Calculated properties

crystal; symmetry; case; functional; remark; electron affinity χ [eV]
YSc4N5; C2/m; (100) surface, 18.6 Å film; DFT (PBEsol); -; 3.61
trigonal Na2ThF6 (11-20) surface; P-31m; 8.4 Å thick layer; r2SCAN meta-GGA; -; 1.61
orthorhombic BiF3 (110) surface; Cmcm; 13.7 Å thick layer; HISS+SOC; -; 2.89
In2PbF4; -; neutral Pb vacancy in a sheet, 28-atom cell; HSE06 hybrid DFT; doubtful; 4.99
tetragonal RbNbAsO5Cl (100) surface; P4/nmm; 6.7 Å thick layer; HSE06 hybrid DFT; -; 2.85
tetragonal Cs2CuAuCl6 (100) surface; I4/mmm; 7.1 Å thick layer; optB88-vdW; -; 4.99
Na2CrF4; P21/c; (010) surface, 4.7 Å film; HSE06 hybrid DFT; -; 1.18
rhombohedral Cd4HgS2Se3 (11-20) surface; R3m; 8.5 Å thick layer; DFT (PBEsol); -; 4.46
tetragonal Tl2ZnF4 (001) surface; I4/mmm; 6.9 Å thick layer; r2SCAN meta-GGA; -; 1.88
Al2AsSb; Pmc21; (010) surface, 21.7 Å film; HSE06 hybrid DFT; -; 3.90
tetragonal SrAg2Te2 (100) surface; I4/mmm; 4.2 Å thick layer; HLE17; -; 3.92
Cs5H4Br; C2/m; (010) surface, 9.1 Å film; HSEsol; -; 0.72
marrite (AgPbAsS3); -; (001) surface plane, 7.2 Å thick layer; vdW-DF-C09; -; 3.68
GaGeSe; R-3m; sheet, 2 layers; r2SCAN+D3(BJ); -; 4.21
CaMnOS; Cmc21; (100) surface, 9.4 Å film; HISS; not the ground state; 1.99
LiH2N; C2/c; sheet, 2 layers; HSE06+D3; -; 1.10
tetragonal Zr2PtSi2 (100) surface; P4/mbm; 6.3 Å thick layer; HISS+SOC; -; 3.69
orthorhombic In3GaSe3S; Pmc21; two-dimensional (2D) nanosheet, 2 layers thick; r2SCAN-L; doubtful; 4.40
tetragonal MnSn4Te5 (110) surface; I4; 6.9 Å thick layer; HSE12s; not the ground state; 3.45
monoclinic CdHg4ZnS6 (010) surface; Cm; 12.2 Å thick layer; r2SCAN+SOC; -; 4.88
scheelite-type CsTcO4 (001) surface; -; 13.9 Å thick layer; SOGGA; -; 3.36
monoclinic BaAgSbSe3 (010) surface; P21/m; 10.6 Å thick layer; optB88-vdW; -; 3.54
orthorhombic ordered InSe0.5S0.5; Pmn21; two-dimensional (2D) nanosheet, 1 ML; r2SCAN+D3(BJ); -; 4.27
orthorhombic SrScCuTe3 (110) surface; Cmcm; 4.0 Å thick layer; GAM; -; 3.82